r2SCAN+D3(BJ) predicts that ordered K1.5Rb0.5PdO2 (#8) (remark: doubtful) has a mh* (harmonic average over directions) of 2.035 m_0.
r²SCAN predicts that yttrium niobate (YNbO4) (#141) has a mh* (harmonic average over directions) of 1.539 m_0 and a maximum zone-centre vibrational frequency of the computational cell of 908.9 cm⁻¹.
r²SCAN gives Sr5BaS2Se4 (#8) a mh* (harmonic average over directions) of 0.521 m_0 and an alloy formation enthalpy from the P-3m1 parent compounds Ba3SSe2 and Sr3SSe2 of 8.933 meV per atom.
TASK gives In3KAs2Te2 (#115) (remark: doubtful) a mh* (harmonic average over directions) of 1.177 m_0.
mBEEF gives Hf2TeSe4S2 (#5) a mh* (harmonic average over directions) of 0.556 m_0.
LDA predicts that Ba3O2S (#164) has a mh* (harmonic average over directions) of 0.866 m_0.
GGA-PBEsol predicts that Zn2FeH6 (Fm-3m) (remark: doubtful) has a mh* (harmonic average over directions) of 4.621 m_0.
WC gives Ge3Se2Te (P21/m) a mh* (harmonic average over directions) of 0.198 m_0.
r2SCAN+D3(BJ)-ATM predicts that Cs2SCl4Br2 (I4/mmm) has a mh* (harmonic average over directions) of 1.995 m_0.
rMS-RPBEl predicts that LuAuOSe (Cmme) has a mh* (harmonic average over directions) of 0.218 m_0.
PBEsol+D3(BJ) gives CsPbInCl6 (P312) (remark: doubtful) a mh* (harmonic average over directions) of 6.979 m_0.
r²SCAN gives ordered Sn0.25Ge0.5Si0.25O2 (#65) a mh* (harmonic average over directions) of 1.422 m_0.
GGA-PBEsol predicts that AcCsTeSe (#160) (remark: doubtful) has a mh* (harmonic average over directions) of 0.658 m_0.
SCAN gives SrHN (I4mm) (remark: doubtful) a mh* (harmonic average over directions) of 0.878 m_0.
GGA-PBEsol predicts that Hg2LiBSe4 (#82) (remark: doubtful) has a mh* (harmonic average over directions) of 0.290 m_0.
r²SCAN gives KClF6 (#148) a mh* (harmonic average over directions) of 4.074 m_0.
LDA gives In2SrP2 (#166) (remark: doubtful: the gap is so narrow that the bands may be inverted) a mh* (harmonic average over directions) of 0.072 m_0.
GGA-PBEsol predicts that Zn2AsBr (#122) has a mh* (harmonic average over directions) of 0.675 m_0, a G_VRH of 16.61 GPa, a Young's modulus (Voigt–Reuss–Hill average) of 44.12 GPa, a c11 of 53.39 GPa, a c12 of 37.15 GPa and a c13 of 34.93 GPa.
GGA-PBEsol gives ordered Sr0.5Ca0.5Te3 (#81) a mh* (harmonic average over directions) of 0.594 m_0, a G_VRH of 19.42 GPa, a Young's modulus (Voigt–Reuss–Hill average) of 49.56 GPa, a c11 of 54.85 GPa and a c12 of 35.10 GPa.
optB88-vdW predicts that W2SeSTe2 (Pm) has a mh* (harmonic average over directions) of 0.793 m_0 and an alloy formation enthalpy from the R3m parent compounds WSTe and WSeTe of -3.071 meV per atom.
GGA-PBEsol gives ordered Zn1.5Cd0.5As2O7 (#1) a mh* (harmonic average over directions) of 1.617 m_0, a G_VRH of 34.98 GPa, a Young's modulus (Voigt–Reuss–Hill average) of 94.51 GPa, a maximum zone-centre vibrational frequency of the computational cell of 913.1 cm⁻¹, a Poisson's ratio νH in the Hill approximation of 0.351 and a polycrystalline longitudinal elastic wave velocity vl of 5.457 km/s.
vdW-DF-cx gives ordered Cs1.5Rb0.5AuSb (#6) a mh* (harmonic average over directions) of 1.169 m_0.
TM predicts that Ca3Hf2PbO9 (P-3m1) has a mh* (harmonic average over directions) of 1.372 m_0.
LDA gives ordered ZnSe0.8Te0.2 (#44) a mh* (harmonic average over directions) of 0.217 m_0.